At the SevenNet-0+D3(BJ) (machine-learned potential) level, GaInSe3 (Cmc2_1) shows a polycrystalline shear modulus in the Voigt-Reuss-Hill approximation of 11.83 GPa, an isotropic Young's modulus in the Voigt–Reuss–Hill (VRH) scheme of 31.62 GPa, a Γ-point frequency of the computational cell's topmost phonon branch of 258.0 cm-1 and a Poisson's ratio νH in the Hill approximation of 0.337.